crystal  space group  system  theory  remark  result
Zn8S5Se3  P3m1  -2% biaxial strain in the (0001) plane  DFT-PBEsol  -  hole mass (harmonic mean over directions) 0.384 m_e; energy relative to the unstrained cell 8.149 meV/atom; mean in-plane stress, positive in tension -3.123 GPa
MoWO6  P21  -  DFT-r2SCAN  doubtful  hole mass (harmonic mean over directions) 1.671 m_e
marcasite iron disulphide  Pnnm  +2% biaxial strain in the (001) plane  DFT-PBEsol  doubtful  hole mass (harmonic mean over directions) 0.861 m_e
GeSnS2Se2  P3m1  -  optB88-vdW  doubtful: the gap is so narrow that the bands may be inverted  hole mass (harmonic mean over directions) 0.461 m_e